Computed values

Q: What does HSE06 give for ordered In$_{0.5}$Al$_{0.5}$Te [Cm]?
A: The theoretical band gap E$_g$ is 1.00 eV.